First-principles data

Formula & Symmetry & Theory & Mean atoms-in-molecules (AIM) charge on Br [e] \\
\hline
triclinic C$_{7}$H$_{12}$AgBrN$_{2}$O$_{7}$S & P$\bar{1}$, #2 & r²SCAN+rVV10 & -0.09 \\